DFT results

| Crystal | Symmetry | Case | Method | Result |
|---|---|---|---|---|
| intermetallic Sc₂VPd₃ | P2/m | - | PBEsol+SOC | total magnetic moment per atom 0.49 μ_B/atom |
| intermetallic Au₂CuAl | P4/mmm | - | PBEsol | lowest zone-center optical phonon frequency (negative if imaginary) 28.49 cm^-1 |
| Pb₅SeTe₄ | R-3m | - | PBEsol | theoretical lowest direct band-gap energy E_dir 0.556 eV |
| intermetallic Mo₂RhCu | P4/mmm | in the Mo₂RhPt lattice | r2SCAN | theoretical band gap 0.00 eV |